HfZrVS$_{6}$ (space group #149), free-standing 2D crystal, 2 layers; rVV10; density of electronic states g(E) within roughly 0.2 eV on either side of the Fermi level 0.526 states/eV per atom; near-E$_{F}$ spin polarization 99.83 %; maximum site-projected spin moment 1.042 Bohr magnetons
(110) Ru$_{2}$RhAl$_{3}$ surface (space group #123), 4.2 Å film; r2SCAN+D3(BJ); density of electronic states g(E) within roughly 0.2 eV on either side of the Fermi level 0.914 states/eV per atom